First-principles data

Si3P2S7 [C2] was studied in optB86b-vdW, where its density equals 2.05 g/cm³ and its energy above competing phases equals 96 meV/atom. Within the Bethe-Salpeter equation (on r²SCAN's bands), ClSY [Pmmn] is found to have a binding energy of the lowest singlet exciton by the Bethe-Salpeter equation of 0.359 eV and a height of the lowest singlet exciton above the lowest triplet of 114.5 meV. V3RhH [Pm-3m] was studied in r²SCAN+rVV10, where its largest atomic moment equals 0.23 μB, its magnetisation equals 0.22 T, its size of the spin polarisation at Fermi level equals 8 % and its lead of parallel spins over the best other order equals 5 meV per magnetic atom. CoO6SbSr2 [I4/mmm] was studied in r²SCAN+U, where its formation energy equals -2.3 eV per atom. Within DFT-r2SCAN, 1T-NiTe2 [P-3m1] is found to have a phonon-limited resistivity at 300 K along the best direction of 25.40 μΩ cm. Within DFT-r2SCAN, K2In2SiS4 [P21212] is found to have a density of 2.86 g/cm³ and a cohesive energy of 3.51 eV/atom. GaK3Sr [P-3m1] was studied in DFT-r2SCAN, where its density equals 1.62 g/cm³, its energy above competing phases equals 33 meV/atom, its cohesive energy equals 1.60 eV/atom and its states at Fermi level equals 0.63 per eV per atom. Within DFT-HSE06, CuLuSe2 [P2/m] is found to have a theoretical band gap of 1.7 eV.